Simulation summary

When MeCHO adsorbed on amorphous SiO2 with 4.1 F per nm² (not dissociated, surface concentration 0.69E14 cm-2) is calculated with rev-vdW-DF2//r²SCAN+rVV10 (remark: not checked against measurements; one small patch, and a learned potential made the glass; the surface is metastable, as it has a lower form; at best metastable, as a reacted form is lower in r2SCAN+rVV10), the E<sub>ad</sub> (negative values indicate attraction to the surface) is -0.42 eV. We ran RPA+rSE@PBEsol//r²SCAN+rVV10 on SiMe3(OMe) adsorbed on bare Si(100), with buckled dimers (p(2×2)) (not dissociated, surface concentration 0.85E14 cm-2) (remark: not checked against measurements; at best metastable, as a reacted form is lower in r2SCAN+rVV10) and found that its E<sub>ad</sub> (negative values indicate attraction to the surface) is -1.30 eV.